compound & space group & system & theory & result & observed \\
\hline
CeCdV2O8 & I-4m2 & - & r2SCAN+U & shear modulus G 38 GPa; Young modulus 103 GPa & - \\
CdCr2Te4 & Fd-3m & - & r²SCAN & E$_f$ -0.49 eV atom⁻¹ & - \\
Ba2SrY2Cu2PtO10 & C2/m & temperature: 300 & Boltzmann equation in the hybrid HSE06 & HSE06-BTE average phonon linewidth normalized by frequency at 300 K 2.27 %; fractional contribution of the wave-like channel to κ$_{ph}$ at T = 300 K (BTE, HSE06 force constants) 12.36 % & - \\
rock-salt CaO & - & - & r²SCAN & LTC in the direction of easiest heat flow at 300 K from the phonon Boltzmann equation at the r2SCAN level 28.28 W/(m·K) & - \\
In$_3$Se$_2$Te$_2$ & C2/m & - & the Boltzmann equation for a metal (on r2SCAN's electron-phonon coupling, with PBEsol's spin-orbit correction) & conduction-electron mean free path at 300 K calculated with r2SCAN plus any correction for spin-orbit interaction 4.6 nm; electron-phonon resistivity ρ$_e$-ph at T = 300 K 79.09 μΩ cm; r2SCAN resistivity of a square wire of width 8 nm at 300 K, including any spin-orbit correction 90.4 μΩ cm; r2SCAN Drude scattering time τ of electrons at 300 K, including any SOC correction 5.6 fs; maximum-to-minimum directional resistivity ratio from r2SCAN with any spin-orbit coupling correction 2.02; ρ$_{ph}$(300 K) along the best-conducting direction (r2SCAN, SOC-corrected where applicable) 65.70 μΩ cm & - \\
Dy$_{12}$Ge$_5$S$_{28}$ & P1 & - & r2SCANh, of the electrons alone, at long wavelengths & optical birefringence 0.036; refr. index 2.566 & - \\
orthorhombic O$_{14}$P$_5$Y & - & - & DD-r2SCANH with spin-orbit coupling & theoretical band-gap energy 10.11 eV & - \\
A15 GeMo$_3$ & - & - & phonons alone in r2SCAN, at 300 K & conduction-electron mean free path at 300 K calculated with r2SCAN plus any correction for spin-orbit interaction 6.5 nm; electron-phonon resistivity ρ$_e$-ph at T = 300 K 15.12 μΩ cm & resistivity 33.5 μΩ cm \\
GeLi$_4$MnO$_6$ & C2 & - & r2SCAN+U & bulk modulus B$_0$ 126 GPa & - \\
Hf3TiSn4O12 & Pm & - & HSE06 & theoretical band-gap energy 3.49 eV & - \\
GeO$_6$SrTe & P312 & (11$\bar{2}$2) surface & PBEsol & surface energy 0.97 J/m² & - \\
Sc2Zr3N4 & C2/m & - & r²SCAN & ω$_{log}$ (r2SCAN) 32.2 meV; clean-limit London penetration depth (r2SCAN) 57 nm; clean-limit coherence length (r2SCAN) 181 nm; Fermi-surface variation of the superconducting energy gap Δ calculated with r2SCAN 61 %; twice the first moment of the Eliashberg function α²F(ω) in r2SCAN 855 meV²; pair-breaking current density in the absence of defects 17.1 MA/cm² & - \\
Ag$_5$Cr$_2$F$_{12}$ & C2/m & - & HSE06 & theoretical E$_g$ (direct) 1.98 eV & - \\
corundum-type Mg$_4$Nb$_2$O$_9$ & - & - & r2SCAN+rVV10 & magnetic moment per atom 0.00 μB/atom & - \\
CsSmCdS3 & Cmcm & - & Boltzmann equation in r2SCAN & ratio of coherence conductivity κ$_c$ to total lattice thermal conductivity κ$_L$ at 300 K (BTE with the r2SCAN functional) 8.31 %; ratio of largest to smallest principal lattice thermal conductivity at 300 K from the phonon Boltzmann equation at the r²SCAN level 4.11; lowest principal lattice thermal conductivity at 300 K from the phonon Boltzmann equation with r2SCAN force constants 0.46 W/(m·K); ⟨Γ/ω⟩ (phonon BTE, r2SCAN, 300 K) 3.39 %; orientationally averaged κ$_{lat}$ at 300 K from r2SCAN 1.2 W/(m·K) & - \\
B$_2$CoFe$_4$Si & I4/mcm & - & phonons alone in PBEsol, with the spins held in order, at 300 K & electronic mean free path ℓ (300 K, phonon scattering only) 2.84 nm; electron-phonon resistivity ρ$_e$-ph at T = 300 K 72.81 μΩ cm & - \\